DFT results

Crystal  Space group  Theory  Density of states at the Fermi energy [per eV per atom]
Y-Fe-Al compound YFe$_2$Al$_3$  Cmcm, orthorhombic  r2SCAN  0.37
Ni-Rh-Pt compound Ni$_{14}$RhPt  Amm2, orthorhombic  r2SCAN  1.07
FeRuPt6  C2/m  r2SCAN  0.81
strontium bismuth antimonide SrBi$_2$Sb  P4/mmm, tetragonal  r2SCAN+rVV10  0.46
Ti-Mo-In compound Ti$_5$Mo$_4$In  P4/mmm, tetragonal  r2SCAN  1.26
La-Co-Sn compound La$_3$Co$_2$Sn$_4$  C2/m, monoclinic  r2SCAN  0.51
lanthanum indium bismuth nitride La$_4$InBiN  Cmcm, orthorhombic  r2SCAN+rVV10  0.73
Ba-Pt-Sn compound Ba$_3$Pt$_2$Sn$_7$  Cmmm, orthorhombic  r2SCAN  0.53